formula & system & method & remark & result \\
\hline
m-hafnium oxide & nitrogen dopant on an oxygen site, charge +2, spin 1/2, on the O site with 3 Hf at a mean 2.08 Å, about C1 symmetry, nucleus: Hf with 7 O at 2.03 to 2.26 Å, 3.09 Å from the atom with the most spin & hybrid DFT (HSE06) & - & spin density integrated over the atom's Voronoi cell 0.010 electrons; s-projected spin magnetization within the atom's PAW sphere 0.001 electrons; p contribution to the site's PAW-sphere spin magnetisation 0.001 electrons; d-orbital spin population in the atom's PAW sphere 0.007 electrons \\
wurtzite aluminum nitride & molybdenum interstitial & DFT (r2SCAN) & the guest may have taken a host atom's site & Q_Bader(Mo), q = +5 2.07 e; Q_Bader(Mo), q = +4 1.75 e \\
gaseous Co(NH2)(chd)⁺ & quartet, cation of: amido(1,3-cyclohexadiene)cobalt & ωB97X-D3(BJ) & a ground state's spin is unsure & Co–N distance 1.784 Å; min. Co-C distance (centre to ligand) 2.236 Å; max. central atom-ligand distance d(Co-C) 2.694 Å; N-Co-chd angle 158 degrees \\
perovskite phase of CaTiO3 & (111) film clamped to the lattice of SrRuO3, space group Pc & r2SCAN+rVV10 & not checked against measurements & strain energy referenced to the fully relaxed, stress-free cell 68.5 meV per formula unit; in-plane stress (σ_xx + σ_yy)/2 (tensile positive) 7.4 GPa; epitaxial strain (biaxial, positive if tensile) 2.65 % \\